DFT results

| compound | symmetry | case | method | remark | result |
|---|---|---|---|---|---|
| tetragonal copper zinc aluminum selenide (CuZn2AlSe4) | No. 121 | electron trapped by its own lattice distortion | DFT (r2SCAN) | no self-trapped carrier was found | stabilisation energy of the self-trapped state 0.00 eV |
| orthorhombic barium zinc oxide (BaZn2O3) | No. 71 | electron trapped by its own lattice distortion | DFT (r2SCAN) | no self-trapped carrier was found | stabilisation energy of the self-trapped state 0.00 eV |
| tetragonal ThNI | No. 129 | electron trapped by its own lattice distortion | r²SCAN+rVV10 | no self-trapped carrier was found | stabilisation energy of the self-trapped state 0.00 eV |
| orthorhombic Al2Ga2As2O9 | No. 55 | electron trapped by its own lattice distortion | DFT (r2SCAN) | - | stabilisation energy of the self-trapped state 0.58 eV; level depth from the CBM (E_CBM − E) 2.52 eV; energy cost of the lattice distortion 1.94 eV |